First-principles data

Within MACE-MPA-0 (machine-learned potential), Co4NbNi (F-43m, cubic) is found to have a B_0 of 242 GPa.
Ag2Se3Si (Cmc21, orthorhombic) was studied in DFT-PBEsol, where its B_0 equals 54 GPa.
Pb3SSnTe3 (R3m, rhombohedral) was studied in PET-MAD-S 1.6 (machine-learned potential), where its B_0 equals 42 GPa.
BiIn4S4Sb3 (P1, triclinic) was studied in rVV10, where its B_0 equals 19 GPa.